Calculated properties

Lu₂NiSn₆ (1 5 1) surface [Cmmm], ISPIN = 1 | r2SCAN | work function Φ: 4.24 eV
VNiPt (1 3 1) surface [Cmcm] | r2SCAN | work function Φ: 4.81 eV
Y₂RuIr (1 0 3) surface [P4/mmm] | r2SCAN | work function Φ: 3.52 eV
BaLaPd₄GeSi₃ (1 0 3) surface [P2₁/m] | PBEsol | work function Φ: 3.53 eV
NaCu₄Zn₅Sn₂ (0 0 1) surface [P4/mbm] | r2SCAN | work function Φ: 3.84 eV
AgCo3O6 [Cmcm], (001) surface | r2SCAN | work function Φ: 4.62 eV
Zr₄C₃Bi₂ (0001) surface [P3̄m1] | r2SCAN+rVV10 | work function Φ: 4.32 eV
Ti₄Mo₃Co (011̄8) surface [R3̄m] | r2SCAN | work function Φ: 4.44 eV
Ti₃Ta₂Re₄Pd (1 1 5) surface [P4/mmm] | r2SCAN | work function Φ: 4.63 eV
HfWC₂ (101̄2) surface [P6₃/mmc] | r2SCAN | work function Φ: 4.57 eV
Pd₅AgAu₃In (1 1 5) surface [P4/nmm] | r2SCAN | work function Φ: 4.96 eV
Fe₄Ni₅Al₁₀ (3 1 2) surface [I4/m], ISPIN = 1 | PBEsol | work function Φ: 4.83 eV
Ta5Ge3 [I4/mcm], (211) surface | r2SCAN | work function Φ: 4.33 eV
PtAg₂ (0 1 0) surface [Cmcm] | r2SCAN+rVV10 | work function Φ: 4.81 eV
Ta₂ReAu₂ (1 0 3) surface [I4/mmm] | r2SCAN+rVV10 | work function Φ: 4.33 eV
Ag₄PbMg₁₃In₂Te₂₀ (1 0 0) surface [I4̄] | r2SCAN | work function Φ: 5.44 eV